Within r2SCAN meta-GGA, Li2Pd2Se in Pn-3m is found to have a volume per atom of 17.9 A^3/atom.
Y5Ni9Ga3 in P3m1 was studied in r2SCAN meta-GGA, where its volume per atom equals 16.3 A^3/atom.
Within HSE06 hybrid DFT, Ca5MgSnO8 in Immm is found to have a volume per atom of 13.8 A^3/atom.
Within r2SCAN meta-GGA, PdPtCdBi in Cmcm is found to have a volume per atom of 19.4 A^3/atom.
CsLiCu2Si4O12 in C2/m was studied in r2SCAN+U, where its volume per atom equals 12.7 A^3/atom.
Zr2Au2N in R-3m was studied in r2SCAN meta-GGA, where its volume per atom equals 17.1 A^3/atom.
HgIr2S5 in C2/m was studied in r2SCAN meta-GGA, where its volume per atom equals 20.7 A^3/atom.
Within r2SCAN+rVV10, YbSn2P2 in R-3m is found to have a volume per atom of 23.6 A^3/atom.
Within HSE06 hybrid DFT, LaThGeSi3 in Imm2 is found to have a volume per atom of 21.5 A^3/atom.
CsRuIr2As3 in C2/m was studied in r2SCAN meta-GGA, where its volume per atom equals 26.3 A^3/atom.
BaBiSbO6 in P312 was studied in r2SCAN meta-GGA, where its volume per atom equals 16.6 A^3/atom.
CsHf3Sb2 in P-3m1 was studied in r2SCAN+rVV10, where its volume per atom equals 33.2 A^3/atom.